{"compound": "Al5PAs4", "space_group": "Cm", "method": "PET-MAD-S 1.6 (machine-learned potential)", "VRH shear modulus G [GPa]": 41.30, "Hill-averaged Young's modulus [GPa]": 103.5}